First-principles data

Calculations on the reaction Rh(CH2CHCHCH2)(Cp)* → Rh(CH2CHCCH2)(Cp)* + H* on Rh(211) with optB88-vdW//rev-vdW-DF2 (remark: this method puts whole depositions too far uphill) yield a reaction energy (each species adsorbed separately) of -0.63 eV.
With RPBE//rev-vdW-DF2, we obtain for the reaction CCCCC* → CCC* + C2* on Ru/Si-terminated CsCl-type RuSi(110) (remark: not checked against measurements) a reaction energy (each species adsorbed separately) of 0.50 eV.
Calculations on the reaction cyclo[C(C(C)(CH3))CCC(CH2)CHCH]* → cyclo[C(C(C)(CH3))CCC(CH)CHCH]* + H* on Ru(0001) with r2SCAN+rVV10//rev-vdW-DF2 (remark: not checked against measurements) yield a reaction energy (each species adsorbed separately) of 0.37 eV.
With r2SCAN+rVV10, we obtain for the reaction O-H* + MoO2Cl2 → O-MoO2Cl* + HCl on amorphous TiO2 with 4.1 OH per nm² (1.46 nm² cell) (remark: not checked against measurements; one patch of a glass that a learned potential made) a reaction energy (from the separated reactants to the adsorbed products) of -1.07 eV, a reaction energy (from the separated reactants to the separated products) of -0.60 eV and a desorption energy of the gaseous product of 0.47 eV.